Computed values

1. amorphous Ga-Zn mixed oxide with a molar Ga-to-Zn ratio of 1:1, O atom (neighbours Ga at 1.87 Å (which has 4 O), Ga at 1.89 Å (3 O), Ga at 1.93 Å (4 O); 2.81 Å from the defect) at an O vacancy (charge +1; the missing O was bonded to 2 Ga and 1 Zn; nearest metals Ga at 1.8 Å, Zn at 2.1 Å, Ga at 2.6 Å, Zn at 3.2 Å and Ga at 3.5 Å): r2SCAN meta-GGA (remark: not checked against measurements; a learned potential made the glass; this form is never the stable one in HSE06) isotropic ¹⁷O hyperfine coupling -59.5 MHz, principal ¹⁷O hyperfine value (smallest in size) -51.1 MHz, principal ¹⁷O hyperfine value (middle in size) -51.4 MHz, principal ¹⁷O hyperfine value (largest in size) -76.2 MHz
2. isolated neutral Co–Nb diatomic system, lowest-lying state found, classical elastic scattering, repulsive part of the interaction, Nb initially at rest, vs. Co lab kinetic energy: scalar-relativistic r2SCAN (remark: not checked against measurements) nuclear stopping cross section (at 163 eV) 277 eV Å², nuclear stopping cross section (at 490 eV) 542 eV Å², nuclear stopping cross section (at 1634 eV) 1050 eV Å², nuclear stopping cross section (at 4903 eV) 1670 eV Å²
3. the gas-phase dissociation Ru(allyl)(cod) → Ru(allyl) + cod, cod: 1,5-cyclooctadiene: PBE0-D3(BJ)//ωB97X-D3(BJ) (remark: not checked against measurements) bond dissociation energy at 0 K 3.13 eV
4. Mo(110), with half a layer of O in threefold hollows (2×1), one impact of a neutral 25 eV Ar atom, incident along the normal, aimed at a point 0.1 Å from the highest Mo atom, on a line that passes 1.77 Å from O 1.1 Å above the top and 1.78 Å from O 1.1 Å above the top, slab at 0 K, at the moment of the greatest force on the projectile: r2SCAN+rVV10 on r2SCAN geometries (remark: not checked against measurements; one trajectory, not a mean) potential energy (relative to the slab at rest and the projectile far away) 17.15 eV
5. amorphous In-Zn oxide (In:Zn = 1:2), O atom (bonded to 2 In and 3 Zn; 3.34 Å from the defect) at an O vacancy (charge +2; the missing O was bonded to 3 In and 2 Zn; nearest metals Zn at 2.2 Å, In at 2.4 Å, In at 2.4 Å, Zn at 2.4 Å and In at 2.6 Å): LAK on r2SCAN geometries (remark: such values missed their lab check; a learned potential made the glass) quadrupole coupling C_Q of ¹⁷O 2.05 MHz
6. the gas-phase dissociative ionization e⁻ + SrBr2 → SrBr⁺ + Br + 2 e⁻: ωB97M-V//ωB97X-D3(BJ) (remark: not checked against measurements) thermochemical threshold energy at 0 K 9.85 eV
7. a bilayer of α-In2Se3 (fourfold side up) on α-In2Se3 (fourfold side down) sliding from AbBcA BaCcB to AbBcA CbAaC stacking, at -4% biaxial strain, sites lettered from the bottom, anions in capitals: r2SCAN+rVV10 (remark: not checked against measurements) magnitude of the electrostatic potential step across a lone α-In2Se3 layer on this lattice 1.411 V, 2D elastic constant C11 of one layer 96.7 N/m, 2D elastic constant C12 of one layer 43.3 N/m
8. first intermediate in the aqueous cleavage of the Zr-O bond of Zr(OH)3-OSi(OH)3 (a cluster model of a silicate of Zr) by HF, 3 further explicit waters, etchant at 1 mol/L, a path on which the metal first binds the new group; at this point: with the bond whole and a new group other than water on the metal: ωB97M-V/SMD//B3LYP-D4 Zr-O Wiberg bond order (bond to the leaving group) 0.70, intrinsic atomic orbital charge on the central Zr 1.77 e, intrinsic atomic orbital charge on the leaving O -0.98 e, Zr-F Wiberg bond order (new bond) 0.63
9. extra Al atom in amorphous SiOₓ with x = 1.75, charge state 0, ground-state site in each structural model, averaged over models: r2SCAN meta-GGA (remark: this method missed its lab check; the glass is a bond-switching model) distance from Al to its nearest atom 1.69 Å
10. BHF2 on Ru(0001): rev-vdW-DF2 (remark: this method missed its lab check on binding energies) harmonic free energy of adsorption at 10 Pa (200 °C) 0.14 eV, harmonic free energy of adsorption at 10 Pa (300 °C) 0.38 eV, harmonic free energy of adsorption at 10 Pa (400 °C) 0.61 eV
11. low-density a-InGaZnO4 model with ρ = 4.75 g·cm⁻³, In atom (bonded to 5 O; 3.79 Å from the defect) at interstitial H (charge -1; as H on metal; nearest metals In at 1.7 Å, In at 3.0 Å, Ga at 3.2 Å, In at 3.3 Å and Zn at 3.6 Å): r2SCAN meta-GGA (remark: such values missed their lab check, which had only other elements; a learned potential made the glass; usually not the lowest form at this charge) quadrupole coupling C_Q of ¹¹⁵In 69 MHz, field-gradient asymmetry η 0.69
12. isolated neutral Nb–Sb diatomic system, collision treated classically, repulsive wall only, lowest state found, as a function of relative translational energy: scalar-relativistic r2SCAN (remark: not checked against measurements) momentum-transfer cross section (at 100 eV) 5.48 Å², momentum-transfer cross section (at 300 eV) 3.41 Å², momentum-transfer cross section (at 1000 eV) 1.88 Å², momentum-transfer cross section (at 3000 eV) 1.02 Å²